First-principles data

## V2WO8 (P1), Cm order with 50% unlike pairs
PBEsol results
E − E(Cm order, 20% unlike pairs): 28.77 meV per atom